Calculated properties

According to DFT-PBE, NiCoGeSi(1 0 0) surface [No. 4] (4.6 Å thick layer) has a density of states within about 0.2 eV of the Fermi energy of 0.631 states/eV per atom.

According to DFT-PBE, NiRu(101̄0) surface [No. 166] (3.8 Å thick layer) has a density of states within about 0.2 eV of the Fermi energy of 2.147 states/eV per atom.

According to DFT-PBEsol, the (0001) surface of Mn3Sn [P63/mmc] (8.6 Å film) has a density of states within about 0.2 eV of the Fermi energy of 1.117 states/eV per atom, a spin polarisation in the vicinity of the Fermi level of -11.40 % and a highest spin magnetic moment among all atomic sites of 2.904 μ_B.

According to RPBE, rock-salt HfC(0 0 1) surface (14.0 Å thick layer) has a density of states within about 0.2 eV of the Fermi energy of 0.145 states/eV per atom.

At the DFT-PBE level, SnC(0 0 1) surface [No. 58] (5.3 Å thick layer) shows a density of states within about 0.2 eV of the Fermi energy of 0.491 states/eV per atom.

At the DFT-PBEsol level, NiPdSi₂ [No. 26] shows a density of states within about 0.2 eV of the Fermi energy of 0.275 states/eV per atom.

At the DFT (LDA) level, a two-dimensional structure of Zr₂S₂SeTe [No. 6] (number of layers: 2) (remark: doubtful) shows a density of states within about 0.2 eV of the Fermi energy of 0.142 states/eV per atom.

At the DFT (r2SCAN) level, a two-dimensional structure of CuSnO₂ [No. 99] (number of layers: 2) (remark: doubtful) shows a density of states within about 0.2 eV of the Fermi energy of 0.240 states/eV per atom.

According to DFT (r2SCAN), NiPdCo(112̄0) surface [No. 156] (6.5 Å thick layer) has a density of states within about 0.2 eV of the Fermi energy of 0.737 states/eV per atom, a spin polarisation in the vicinity of the Fermi level of -63.60 % and a highest spin magnetic moment among all atomic sites of 2.171 μ_B.

At the r2SCAN+SOC level, Zr₂CN(1 1 0) surface [No. 123] (6.9 Å thick layer) (remark: doubtful) shows a density of states within about 0.2 eV of the Fermi energy of 0.266 states/eV per atom.

At the DFT-PBEsol level, the (001) surface of AuCuAl2 [P21/m] (18.9 Å film) (remark: doubtful) shows a density of states within about 0.2 eV of the Fermi energy of 0.254 states/eV per atom.

At the LDA (VWN) level, MnS(0 0 1) surface [No. 225] (7.4 Å thick layer) (remark: not the ground state) shows a density of states within about 0.2 eV of the Fermi energy of 0.576 states/eV per atom, a spin polarisation in the vicinity of the Fermi level of 7.21 % and a highest spin magnetic moment among all atomic sites of 3.972 μ_B.

According to DFT (LDA), a two-dimensional structure of PbTaPCl [No. 156] (1 monolayer) (remark: doubtful) has a density of states within about 0.2 eV of the Fermi energy of 0.352 states/eV per atom.

At the DFT (LDA) level, TiNb₂HfC₄(0 1 0) surface [No. 12] (6.3 Å thick layer) shows a density of states within about 0.2 eV of the Fermi energy of 0.495 states/eV per atom.

At the DFT-PBE level, a (0001) slab of In (~14 Å thick, outermost In replaced by Ag) (remark: doubtful) shows a density of states within about 0.2 eV of the Fermi energy of 0.328 states/eV per atom.

At the DFT-PBEsol level, Ti₂ZrN₃ [No. 164] shows a density of states within about 0.2 eV of the Fermi energy of 0.356 states/eV per atom.